{"formula": "tetragonal YZn2Al2", "sg": "I4/mmm, #139", "case": "neutral Y_Al, 25-atom cell, from the pure elements", "xc": "PET-OMat-S (machine-learned potential)", "formation energy E_f [eV]": 1.79}
{"formula": "rhombohedral TiMoS3Se", "sg": "R3m, #160", "case": "neutral Vac_Mo, 24-atom cell, from the pure elements", "xc": "DFT (LDA)", "remark": "doubtful: it includes the strain energy of another functional's geometry", "formation energy E_f [eV]": 5.66}
{"formula": "orthorhombic GeSi11", "sg": "C222, #21", "case": "neutral Vac_Si (site 1 of 5), 24-atom cell, Ge-rich", "xc": "DFT-PBEsol", "formation energy E_f [eV]": 3.34}
{"formula": "hexagonal Na2AuSn3", "sg": "P6_3/mmc, #194", "case": "neutral Sn_Au, 24-atom cell, from the pure elements", "xc": "DFT-r2SCAN", "formation energy E_f [eV]": 1.41}
{"formula": "triclinic Ti5CrC2N4", "sg": "P1, #1", "case": "neutral Vac_Ti (site 1 of 5), 24-atom cell, from the pure elements", "xc": "DFT-HSE06", "remark": "doubtful: it includes the strain energy of another functional's geometry", "formation energy E_f [eV]": 5.26}
{"formula": "RuRhAlSi", "sg": "F-43m", "case": "neutral Al-on-Si antisite, 32-atom cell, from the pure elements", "xc": "DFT-PBEsol", "formation energy E_f [eV]": -0.86}
{"formula": "Ga3Al3P5Sb", "sg": "P3m1", "case": "neutral Ga vacancy (site 1 of 3), 36-atom cell, from the pure elements", "xc": "DFT-HSE06", "remark": "doubtful: it includes the strain energy of another functional's geometry", "formation energy E_f [eV]": 4.81}
{"formula": "monoclinic Ag2Ga2Se3Po", "sg": "C2, #5", "case": "neutral Vac_Po, 32-atom cell, from the pure elements", "xc": "r²SCAN+D3(BJ)+SOC", "remark": "doubtful: it includes the strain energy of another functional's geometry", "formation energy E_f [eV]": 1.33}
{"formula": "orthorhombic BaGa2Se2Te2", "sg": "Cccm, #66", "case": "neutral Vac_Te, 42-atom cell, from the pure elements", "xc": "DFT-r2SCAN", "formation energy E_f [eV]": 2.45}
{"formula": "orthorhombic GaAl3Sb4", "sg": "Pmm2, #25", "case": "neutral Sb_Al (site 2 of 2), 32-atom cell, from the pure elements", "xc": "MACE-MPA-0 (machine-learned potential)", "formation energy E_f [eV]": 1.16}
{"formula": "SnGeTe2", "sg": "C2", "case": "neutral Te-on-Ge antisite (site 1 of 3), 36-atom cell, from the pure elements", "xc": "optB86b-vdW", "remark": "doubtful: it includes the strain energy of another functional's geometry", "formation energy E_f [eV]": 0.87}
{"formula": "orthorhombic Sc2RhGa8", "sg": "Cmmm, #65", "case": "neutral Vac_Ga (site 2 of 3), 33-atom cell, from the pure elements", "xc": "DFT-PBEsol", "formation energy E_f [eV]": 1.23}